Calculated properties

orthorhombic CrMnO4 [Cmmm, #65] | PW91 | total magnetic moment per atom 0.16 Bohr magnetons per atom; vs measured: Mn0.5Cr0.5O2 (alloy, orthorhombically distorted rutile, CaCl2 type, Pnnm): saturation moment per atom = 0.107 μB
triclinic CuH12N2O6Si [P-1, #2] | PBEsol+D3 | total magnetic moment per atom 0.05 Bohr magnetons per atom